Computed values

GGA-PBEsol run on orthorhombic CoWMo2Si8 [Immm, orthorhombic] (remark: doubtful: the cell and its end members may not have kept one structure) finished: enthalpy of mixing ΔH_mix from the Cmmm end members WMoSi4 and CoMoSi4 = -17.77 meV/atom
GGA-PBE run on MgCdSn2O6 [R3] finished: lattice constant a = 5.455 angstrom, c = 14.65 angstrom
PBE+D3(BJ) run on SnPt2Se6 [C2/m], sheet, 1 layer finished: mean nearest-neighbor separation = 2.538 angstrom, thickness excluding van der Waals radii = 3.055 angstrom, lattice constant a = 3.749 angstrom, b lattice parameter = 19.36 angstrom
GGA-PBEsol run on tetragonal ThPt2Si2 [P4/nmm, tetragonal] finished: E_f = -1.2 eV atom⁻¹
r²SCAN run on rhombohedral Hg2Zn3S5 [R3m, rhombohedral], (11-20) slab, t_film = 7.8 Å finished: computed minimum direct band gap = 1.821 eV
GGA-PBE run on monoclinic Hf5CP3N [Cm, monoclinic] finished: mean density of states in a window of roughly ±0.4 eV centred on EF = 0.342 states/eV per atom, enthalpy of mixing ΔH_mix from the I4/m end members Hf5CN4 and Hf5CP4 = 121.9 meV/atom
DFT-LDA run on NaSn5 [P-421m], In substituting for Na, 1 in 4 finished: mean density of states in a window of roughly ±0.4 eV centred on EF = 0.259 states/eV per atom
MACE-MPA-0 (machine-learned potential) run on cubic NaCdGa2 [Fm-3m, cubic] finished: G_VRH = 9.09 GPa, E_Hill = 24.99 GPa, single-crystal elastic constant C11 = 38.07 GPa, single-crystal elastic constant C12 = 30.53 GPa, single-crystal elastic constant C44 = 16.16 GPa, ω_max(Γ) of the simulation cell = 180.1 cm⁻¹
GGA-PBE run on monoclinic Zn3S2Se [Cm, monoclinic], neutral V_{S} center (site 1 of 2), biaxially strained by +1.2% in the (11-20) plane ({110} in cubic notation), cell of 24 atoms finished: mean outward relaxation of the nearest neighbours around the defect = -0.159 angstrom, displacement d_max of the most displaced host atom = 0.657 angstrom
PET-OMAD-S+D3(BJ) (machine-learned potential) run on trigonal Sn3Ge5 [P3m1, trigonal], In_{Sn} center (site 1 of 3), sublattice concentration 1/12 finished: ΔE_sub = 0.4 eV
GGA-PBE run on hexagonal AuAg3 [P6_3/mmc, hexagonal], Ni_{Au} center, sublattice concentration 1/6 (remark: doubtful) finished: mean density of states in a window of roughly ±0.4 eV centred on EF = 0.298 states/eV per atom
PET-OMat-S (machine-learned potential) run on monoclinic Ga4AlAs5 [Cm, monoclinic], neutral As_{i} center, supercell size: 30 atoms, reference: pure elements finished: formation enthalpy = 3.1 eV
MACE-MPA-0 (machine-learned potential) run on Sn4S5TeSe2 [Cm] finished: bulk modulus B = 34 GPa
r²SCAN run on monoclinic B6P5As [Cm, monoclinic], S_{P} center (site 4 of 5), sublattice concentration 1/15 finished: computed largest energy gap near the Fermi level = 1.377 eV, computed energy gap between occupied and unoccupied states = 0.000 eV
PET-MAD-S 1.6 (machine-learned potential) run on monoclinic Co3Ni2Si10 [C2/m, monoclinic], neutral V_{Si} center (site 3 of 5), supercell size: 45 atoms, reference: pure elements finished: formation enthalpy = 1.2 eV
r²SCAN run on tetragonal MgHgCd2Te4 [I-4, tetragonal] (remark: doubtful: it includes the strain energy of another functional's geometry) finished: E_f = -0.6 eV atom⁻¹